Computed values

formula & system & theory & remark & result \\
\hline
Zr substituting for one Mo atom 4.0 Å beneath the stepped Mo(321) surface & - & r2SCAN+rVV10 on rescaled rev-vdW-DF2 geometries & the same calculation in rev-vdW-DF2 missed its lab check on pure metals & substitutional formation energy E_form (Zr supplied by solid zirconium, Mo removed to solid molybdenum) -0.16 eV \\
Si-terminated C49-TiSi₂(021) surface with one Si atom 5.4 Å below it replaced by Sc & a < c < b axis convention & BEEF-vdW on rescaled rev-vdW-DF2 geometries & the same calculation in rev-vdW-DF2 missed its lab check on pure metals; the real surface would probably be partly covered by its own adatoms & substitutional formation energy E_form (Sc supplied by solid scandium, Si removed to solid silicon) 1.09 eV \\
Ga in place of one Ti atom 3.1 Å below the Si/Ti-terminated TiSi(210) surface & axes b < c < a, Ga relaxes off the site & r2SCAN+rVV10 on rescaled rev-vdW-DF2 geometries & the same calculation in rev-vdW-DF2 missed its lab check on pure metals & Ga-on-Ti defect formation energy E_f (chemical potentials: gas-phase GaH₃ − 3/2 H₂ for Ga, elemental solid for Ti) 1.74 eV; E_segr from a like site at 5.1 Å depth to this site (negative if exothermic) -0.53 eV \\
substitutional W at the Ni site 1.4 Å below the Al-terminated NiAl(100) surface & - & BEEF-vdW on rescaled rev-vdW-DF2 geometries & the same calculation in rev-vdW-DF2 missed its lab check on pure metals; the clean slab may be magnetic & W-on-Ni substitutional formation energy E_form with chemical potentials from the elemental solids (Ni ferromagnetic) 1.77 eV \\